{"compound": "tetragonal VCo3Ga4", "space_group": "P4/mmm", "method": "r2SCAN", "N(E) within ~0.2 eV of E_F [states/eV per atom]": 0.513}